Computed values

Co3Ti2Mg (space group P4/mmm)
functional: r²SCAN + spin-orbit coupling
magnetocrystalline anisotropy constant: -0.31 MJ/m³
magnetocrystalline anisotropy energy: -0.053 meV per magnetic atom

GaIr6Fe (space group P4/mmm)
functional: r²SCAN + spin-orbit coupling
magnetocrystalline anisotropy constant: -14.3 MJ/m³
magnetocrystalline anisotropy energy: -10 meV per magnetic atom